Computed values

r2SCAN run on intermetallic YRh2Ga (P4/mmm) finished: spectral width of the hyperbolic regime = 0.00 eV, mean imaginary part of the interband dielectric function from 800 to 2500 nm = 32
r2SCAN run on nickel boride (Ni5B3) (I4/mcm) finished: spectral width of the hyperbolic regime = 0.00 eV, mean imaginary part of the interband dielectric function from 800 to 2500 nm = 48
r2SCAN run on intermetallic Sc2NiIr (P4/mmm) finished: spectral width of the hyperbolic regime = 0.00 eV, mean imaginary part of the interband dielectric function from 800 to 2500 nm = 34
r2SCAN run on intermetallic Ca2Pd4GaSn3 (P-4m2) finished: spectral width of the hyperbolic regime = 0.00 eV, mean imaginary part of the interband dielectric function from 800 to 2500 nm = 35
r2SCAN run on zirconium nickel silicide (Zr2Ni14Si3) (R-3m) finished: spectral width of the hyperbolic regime = 0.00 eV, mean imaginary part of the interband dielectric function from 800 to 2500 nm = 63
r2SCAN run on intermetallic Pd4In3Al (P4/mmm) finished: spectral width of the hyperbolic regime = 0.00 eV, mean imaginary part of the interband dielectric function from 800 to 2500 nm = 8.2
r2SCAN run on intermetallic PdGaAl (I4mm) finished: spectral width of the hyperbolic regime = 0.23 eV, mean imaginary part of the interband dielectric function from 800 to 2500 nm = 15
r2SCAN run on intermetallic Co2Ni9Ga (P4/mmm) finished: spectral width of the hyperbolic regime = 0.00 eV, mean imaginary part of the interband dielectric function from 800 to 2500 nm = 56
r2SCAN run on La2PdCuAs2O2 (P-4m2) finished: spectral width of the hyperbolic regime = 1.19 eV, mean imaginary part of the interband dielectric function from 800 to 2500 nm = 5.3
r2SCAN run on calcium nickel indium silicide (Ca2Ni4InSi3) (P-4m2) finished: spectral width of the hyperbolic regime = 0.00 eV, mean imaginary part of the interband dielectric function from 800 to 2500 nm = 36
r2SCAN run on intermetallic CaAu8In3 (R3m) finished: spectral width of the hyperbolic regime = 0.00 eV, mean imaginary part of the interband dielectric function from 800 to 2500 nm = 42
r2SCAN run on intermetallic ZrCu2Zn9 (P6/mmm) finished: spectral width of the hyperbolic regime = 0.00 eV, mean imaginary part of the interband dielectric function from 800 to 2500 nm = 43
r2SCAN run on intermetallic BaCa2LaRh (P4/mmm) finished: spectral width of the hyperbolic regime = 0.00 eV, mean imaginary part of the interband dielectric function from 800 to 2500 nm = 25
r2SCAN run on Ti8C3ON3 (R-3m) finished: spectral width of the hyperbolic regime = 0.00 eV, mean imaginary part of the interband dielectric function from 800 to 2500 nm = 33
r2SCAN run on intermetallic ScPtZn4 (Pmma) finished: spectral width of the hyperbolic regime = 0.00 eV, mean imaginary part of the interband dielectric function from 800 to 2500 nm = 38
r2SCAN run on intermetallic Ca6Pt5Au (Immm) finished: spectral width of the hyperbolic regime = 0.00 eV, mean imaginary part of the interband dielectric function from 800 to 2500 nm = 35